First-principles data

O interstitial in amorphous In-Ga-O (In:Ga = 3:1), mean over sites, Fermi level at the conduction band minimum, against ½O2 by HSE06 (relaxed in HSE06) (remark: a learned potential made the glass; not checked against measurements, and a related check on crystals missed) -> formation energy in charge state -2 -0.40 eV
interstitial O near the interface of SiO2 on Si(111), 6.2 Å into the amorphous SiO2 from interface 1, bonded to 2 Si at charge 0, bonded to 2 Si at charge -2, Fermi level at the VBM of Si, against O2 molecules by HISS (remark: one site in one model; includes a wider rearrangement of the stack; not converged with the cell's size; its depth differs with its charge; not checked against measurements) -> defect formation energy in charge state -2 2.78 eV
SiI2OCH3 on the Si-terminated (10-12) surface of NbSi2 precovered with 11.7 O/nm², in-plane cell area 1.53 nm² by optB88-vdW//rev-vdW-DF2 (remark: the same calculation in rev-vdW-DF2 missed its lab check on clean surfaces; the surface itself rearranges; the layer rearranges into a lower form than its reference; may include a further rebuilding of the surface) -> formation energy against CH4(g), H2O(g), SiH4(g), HI(g) and H2(g) -3.07 eV
V_Ge near the interface of HfO2/SiO2 on Si0.75Ge0.25(001) strained to Si, 4.5 Å into the Si0.75Ge0.25 from interface 4, the lower (001) face of Si0.75Ge0.25 against SiO2, at a site bonded to 1 Ge + 3 Si, Fermi level at the VBM of Si0.75Ge0.25, against Ge by r2SCAN meta-GGA (remark: one site in one model; a nearby site is lower; a lower state of another sort isn't counted; not converged with the cell's size; not checked against measurements) -> defect formation energy in charge state +1 3.60 eV, defect formation energy in charge state -1 3.76 eV, defect formation energy in charge state -2 4.19 eV